Task: estimate the DFT-r2SCAN result for the (101) face of Mo1 N2 Zr1 (Pnma, #62) (top layer Zr, then N).
Answer: outward relaxation of surface Zr atoms relative to the slab center -0.30 Å

Task: estimate the r2SCAN+rVV10 result for the (001) surface of Ca2Sb (I4/mmm) (ending in Ca over Sb).
Answer: outward relaxation of surface Ca atoms relative to the slab center -0.10 Å